bare tetragonal SrTiO3(001), SrO-ended, etch step HF(g) → F (on 2 Sr) + H (on 1 O) (HF splitting its H-F bond, starting over Sr and O), 1.21 nm² cell by r2SCAN+rVV10 => difference in zero-point vibrational energy between the product and the separated reactants 0.11 eV
Si₀.₅Ge₀.₅(100)-(2×1), with one F on each dimer atom, etch step (*Ge)2(*SiF)GeF + F2(g) → (*Ge)2GeF2 + *SiF2 (F2 breaking the Ge-Si dimer bond), 1.22 nm^2 surface supercell by r2SCAN+rVV10 (remark: one random arrangement of the alloy) => difference in zero-point vibrational energy between the product and the separated reactants 0.07 eV
bare Ir(111), reaction Co(C5H5)(CO)* → Co(C5H5)* + CO* (further dissociation; following CoCp(CO)2 → Co(C5H5)(CO)* + CO*; the grafted Co is bonded to three Ir of the surface), 1.02 nm² cell by r2SCAN+rVV10 (remark: a structure isn't fully relaxed; other bonds change too; the initial surface has a lower form) => change in zero-point energy on reaction 0.01 eV
a-HfO₂ with 6.7 OH/nm², reaction O-H* + O-Hf(NEtMe)3* → (O)2Hf(NEtMe)2* + HNEtMe (later ligand exchange; following O-H* + Hf(NEtMe)4 → O-Hf(NEtMe)3* + HNEtMe; the grafted Hf is bonded to two O and one OH of the surface), periodic surface cell, 1.19 nm² by r2SCAN+rVV10 (remark: one patch of a glass that a learned potential made; other bonds change too) => zero-point vibrational contribution to the energy of reaction to the separated products 0.02 eV
otherwise adsorbate-free Si(001) 2×1 surface with one Sn atom in the subsurface directly under the adsorption site, reaction Cl* + H* → HCl(g) (recombinative desorption) at neighbouring atoms of two dimers in one row (Si-Cl and Si-H), periodic surface cell, 2.36 nm² by r2SCAN+rVV10 => zero-point vibrational contribution to the energy of reaction to the separated products -0.08 eV
bare Re(0001), etch step Cl2(g) → 2 Cl (each on 3 Re) (Cl2 breaking its Cl-Cl bond), 1.05 nm² cell by r2SCAN+rVV10 => difference in zero-point vibrational energy between the product and the separated reactants 0.03 eV
amorphous Si3N4 with 4.3 NH2 and 4.3 NH per nm², etch step (*N)3Si(NH2) + HCl(g) → (*N)2SiCl(NH2) + *NH (HCl breaking the Si-N back bond), at the Si that starts bonded to N at 1.72, N at 1.75, N at 1.77 and N at 1.77 Å, whose 1.77 Å bond breaks, 1.16 nm² cell by r2SCAN+rVV10 (remark: its edge-sharing tetrahedra may be unusually reactive; one patch of a glass that a learned potential made; one site of one small amorphous model; the surface is metastable, as it has a lower form) => zero-point energy difference, product minus isolated reactants 0.16 eV
a-InGaZnO₄ with 6.9 OH/nm², reaction O-H* + O-SiH2(NEt2)* → (O)2SiH2* + HNEt2 (later ligand exchange; following O-H* + SiH2(NEt2)2 → O-SiH2(NEt2)* + HNEt2; the grafted Si is bonded to one O of the surface), periodic surface cell, 1.16 nm² by r2SCAN+rVV10 (remark: may be largely strain; one patch of a glass that a learned potential made) => zero-point vibrational contribution to the energy of reaction to the separated products -0.01 eV
a-Al₃O₃N, reaction Al-N + H2O → Al-OH + H-N of one molecule with one Al-N bond, at a 1.89 Å scissile bond chosen as representative, where the attacked aluminum has 2 O and 2 N ligands and the leaving nitrogen binds 4 Al, its other bonds at 95°, 105° and 127° to this one by r2SCAN+rVV10 (remark: a learned potential made the glass; other bonds change too; the molecule falls apart with no barrier; the attacked bond doesn't fully break) => ZPE correction to the reaction energy (from the gas-phase molecule and pristine glass) 0.16 eV
otherwise unpassivated Ge(001)-(2×1), reaction SiH2* → SiH* + H* (decomposition of an adsorbed fragment; the group's H moves to a surface Ge atom that is bonded to its site) bridging neighbouring atoms of two dimers in one row (Ge and Sn), periodic surface cell, 2.56 nm² by r2SCAN+rVV10 (remark: other bonds change too; the initial surface has a lower form; the surface rearranged as it relaxed) => change in zero-point energy on reaction -0.03 eV
bare rutile SnO2(110), etch step CHF3(g) → CF2 (near the surface, with no covalent bond to it) + F (on 1 Sn) + H (on 1 O) (CHF3 breaking its C-F bond), 1.29 nm² cell by r2SCAN+rVV10 (remark: sensitive to the slab's thickness; the product is barely a minimum) => zero-point energy difference, product minus isolated reactants -0.09 eV
InF₃ surface with (01-12) orientation, ligand transfer F* + Hacac → acac* + HF, which hands acac to a top In atom (originally bonded to 6 F), 1.17 nm^2 surface supercell by r2SCAN+rVV10 (remark: the product has a lower form) => change in zero-point energy from the separated reactants to the separated products -0.10 eV